When a (101)-oriented Bi$_3$O$_2$Se$_3$ surface (space group I4/mmm) (Bi termination above O, Se and Bi, from the bulk band edges) is calculated with HSE06, the electron affinity is 3.86 eV.
We ran HSE06 on the (100) surface of CuGaSiSe4 (space group I-4) (ending in half a plane of Se over CuGaSi, from the bulk band edges) and found that its electron affinity is 3.99 eV.
We ran r2SCAN+rVV10 on a (001)-oriented Ba$_2$Sb$_2$O$_2$Se$_3$ surface (space group C2/m) (a half-occupied layer of Se termination above Sb, Se and O, from the bulk band edges) and found that its electron affinity is 3.93 eV.
When a (100)-oriented antiperovskite K$_3$AuO surface (a half-occupied layer of KAu termination above K$_2$O, from the bulk band edges) is calculated with r2SCAN+rVV10, the electron affinity is 2.03 eV.
When a (100)-oriented ordered RuSe$_{0.5}$S$_{1.5}$ surface (space group P2$_1$) (2 S termination above Ru, from the bulk band edges) is calculated with r²SCAN, the electron affinity is 4.72 eV.
When a (10$\bar{1}$0)-oriented ordered CdSe$_{0.5}$S$_{0.5}$ surface (space group P3m1) (CdSe termination above CdS, from the bulk band edges) is calculated with r2SCAN+rVV10, the electron affinity is 4.94 eV.
We ran HSE06 on a (010)-oriented ZnBeTe$_2$ surface (space group Pmn2$_1$) (Te termination above Zn, from the bulk band edges) and found that its electron affinity is 2.80 eV.
We ran r²SCAN on a (001)-oriented Ca$_2$BN$_2$H surface (space group Pnma) (Ca termination above N, from the bulk band edges) and found that its electron affinity is 1.68 eV.
We ran HSE06 on a (100)-oriented Mg$_2$Te$_3$O$_8$ surface (space group C2/c) (a half-occupied layer of O termination above a half-occupied layer of Te, a half-occupied layer of O and O, from the bulk band edges) and found that its electron affinity is 1.85 eV.
We ran HSE06 on a (010)-oriented Bi$_4$MgO$_8$ surface (space group P$\bar{1}$) (a half-occupied layer of Bi termination above O, from the bulk band edges) and found that its electron affinity is 3.59 eV.
We ran r²SCAN on a (010)-oriented weberite-type La$_3$NbO$_7$ surface (space group Pnma) (La termination above 2 O, from the bulk band edges) and found that its electron affinity is -0.19 eV.
We ran r²SCAN on the (100) surface of In2AlP3 (space group I-4m2) (ending in In2AlP3 over In2AlP3, from the bulk band edges) and found that its electron affinity is 3.74 eV.
We ran HSE06 on a (110)-oriented double perovskite Ba$_2$GdNbO$_6$ surface (space group I4/m) (O termination above GdNbO$_2$, from the bulk band edges) and found that its electron affinity is 1.72 eV.
When a (001)-oriented Ba$_2$AgTeO$_6$ surface (space group I4/m) (a half-occupied layer of Ba termination above O, from the bulk band edges) is calculated with r²SCAN, the electron affinity is 3.14 eV.
When a (103)-oriented ordered CuIn$_{0.5}$Al$_{0.5}$Te$_2$ surface (space group I$\bar{4}$2m) (a half-occupied layer of Cu termination above Te, from the bulk band edges) is calculated with r2SCAN+rVV10, the electron affinity is 4.13 eV.
We ran HSE06 on a (01$\bar{1}$2)-oriented CaCu$_2$F$_9$ surface (space group P321) (CuF$_2$ termination above F, from the bulk band edges) (remark: The electron affinity lies outside the usual range, so it may be wrong) and found that its electron affinity is 9.25 eV.